DFT-r2SCAN gives the Zr_Ti defect (site 2 of 4) in rhombohedral Ti7C3N4 (R-3m, no. 166) (4.76% Zr doping) a density of states within about 0.4 eV of the Fermi energy of 0.321 states/eV per atom.
SG4 predicts that Ta substituting for Zr in ZrSnSe4 (Pmn21) (1 in 4) (remark: doubtful: it includes the strain energy of another functional's geometry) has a substitutional energy of 1.3 eV.
DFT-r2SCAN predicts that the (100) surface of FeRhNi2 (I4/mmm) (5.3 Å film) has a calculated bandgap energy of 0.0 eV.
rVV10 gives monoclinic Ge3Bi2Te6 (Cm, no. 8) a density of states within about 0.4 eV of the Fermi energy of 0.270 states/eV per atom.
DFT-r2SCAN gives monoclinic ScGe (P2_1/m, no. 11) a density of states within about 0.4 eV of the Fermi energy of 0.473 states/eV per atom.
DFT-HSE06 gives rocksalt TiC (Fm-3m, no. 225) a calculated bandgap energy of 0.0 eV.
DFT (LDA) gives CaIn2SnBi2 (Pmc21) a density of states within about 0.4 eV of the Fermi energy of 0.443 states/eV per atom.
DFT (LDA) gives TiMoNi4Si9 (Cm) a density of states within about 0.4 eV of the Fermi energy of 0.427 states/eV per atom.
DFT-r2SCAN gives the (11-20) surface of InGaPSb (P3m1) (6.3 Å film) an electron affinity of 4.6 eV.
DFT-r2SCAN predicts that Cs3Rb3Bi2 (P3m1) has an E_form of -0.5 eV per atom.
rev-vdW-DF2 gives the Se_S defect (3-fold site) in stibnite Sb2S3 (1/24 substitution) (remark: doubtful: it includes the strain energy of another functional's geometry) a substitutional energy of 0.2 eV.
DFT-r2SCAN gives Al substituting for Ni (site 1 of 2) in Cs4CdNi3F12 (R-3m) (1 in 6) a total magnetic moment per cell of 9 μB and a maximum atom-resolved spin moment of 1.734 μB.
DFT-r2SCAN gives monoclinic Sr2RuZnO6 (C2/m, no. 12) an a-axis lattice constant of 9.629 Å, a length of lattice vector b of 5.553 Å and a c of 5.620 Å.
DFT-HSE06 predicts that ZnSnSi2O7 (C2/c) has a calculated largest gap near EF of 4.879 eV and a calculated ε(lowest unoccupied) − ε(highest occupied) of 4.879 eV.
TM predicts that the Ti_Sc defect in tetragonal Sc4MoAl3 (I4/mmm, no. 139) (5% Ti doping) (remark: doubtful: the average over energy may be far from the value at the Fermi level itself, and can even change the other way) has a density of states within about 0.4 eV of the Fermi energy of 0.584 states/eV per atom.
SOGGA predicts that the (010) surface of Mn2Fe2Co (Fmmm) (7.9 Å film) has a density of states within about 0.2 eV of the Fermi energy of 1.586 states/eV per atom, a spin polarization near EF of 14.78 % and a maximum atom-resolved spin moment of 2.779 μB.
DFT-r2SCAN gives Mg3Pt12Ag (P4/mmm) an a-axis lattice constant of 3.936 Å and a c of 15.77 Å.
DFT-r2SCAN gives orthorhombic CdGePAs (I2_12_12_1, no. 24) an E_form of -0.2 eV per atom.
rVV10 gives Cl substituting for S (site 3 of 3) in HfZrS3Te (P-3m1) (1 in 18) a density of states within about 0.4 eV of the Fermi energy of 0.318 states/eV per atom.
rMS-RPBEl predicts that orthorhombic BaAg2SiSe2Te2(110) surface (Fmm2, no. 42) (film thickness 14.5 Å) (remark: doubtful: it includes the strain energy of another functional's geometry) has an E_surf of 0.1 J/m2.
DFT-HSE06 predicts that the Pb_Ge defect in trigonal Sc3CoIn3Ge2 (P31m, no. 157) (1/6 substitution) has a substitutional energy of 1.2 eV.
HISS gives the neutral Va_Y defect in orthorhombic YCu3Ga2 (Cmmm, no. 65) (36-atom supercell) a density of states within about 0.4 eV of the Fermi energy of 0.303 states/eV per atom.
DFT-PBEsol predicts that hexagonal LiBa2AgP2(11-20) surface (P-6m2, no. 187) (film thickness 11.1 Å) has an electron affinity of 2.7 eV.
DFT-PBEsol gives Nb substituting for Mg in MgSiO3 post-perovskite (Cmcm) (1 in 12) a total magnetic moment per cell of 1 μB and a maximum atom-resolved spin moment of 0.559 μB.